Simulation summary

| compound | symmetry | system | functional | remark | formation energy ΔE$_f$ with the Fermi level at the center of the bandgap [eV] | most stable charge state with the Fermi level at midgap [e] |
|---|---|---|---|---|---|---|
| ordered Hf$_{0.5}$Zr$_{0.5}$O$_2$ | Cmmm, orthorhombic | iron incorporated on the hafnium sublattice (FeHf), chemical potentials referenced to the elemental phases | rev-vdW-DF2 with HSE06 band edges | not checked against measurements | 7.09 | -1 |
| zinc-blende CdS | F-43m | C on Cd's site, with the pure elements as reservoirs | rev-vdW-DF2 with HSE06 band edges | not checked against measurements | 5.21 | 2 |
| CuAu-ordered GaAlAs2 | P-4m2 | Mg on Al's site, an ordered alloy, with the pure elements as reservoirs | r2SCAN with HSE06 band edges | not checked against measurements | 0.29 | -1 |
| 3R-MoS2 | R3m | Te on S's site, on the 3a site with 3 Mo neighbours at a mean 2.40 Å, with the pure elements as reservoirs | r2SCAN+rVV10 with HSE06 band edges | not converged with the cell's size; not checked against measurements | 1.25 | 0.00 |